First-principles data

an O vacancy with added N near the interface of amorphous Al2O3 on amorphous InGaZn4O7, 1.9 Å into the amorphous Al2O3 from interface 1 by HSE06 (remark: one site in one model; a metastable level; this method missed its lab check) => thermodynamic transition level ε(+1/0) relative to the valence band maximum of amorphous InGaZn4O7 1.72 eV
oxygen vacancy near the a-HfO2/a-InGaZn4O7 interface, 4.0 Å into the amorphous InGaZn4O7 from interface 2, at a site bonded to 1 Ga + 2 Zn by HSE06 (remark: one site in one model; one charge is only metastable; the glass itself may hold the carrier; includes a wider rearrangement of the stack; not converged with the cell's size; a lower structure may be missing; this method missed its lab check) => thermodynamic transition level ε(+2/+1) relative to the valence band maximum of amorphous InGaZn4O7 3.21 eV, trap level (+2/+1) below EC of a-InGaZn4O7 -0.73 eV, thermodynamic transition level ε(+2/+1) relative to the valence band maximum of amorphous HfO2 3.23 eV, trap level (+2/+1) below EC of a-HfO2 2.32 eV, thermodynamic transition level ε(+2/0) relative to the valence band maximum of amorphous InGaZn4O7 2.70 eV, trap level (+2/0) below EC of a-InGaZn4O7 -0.23 eV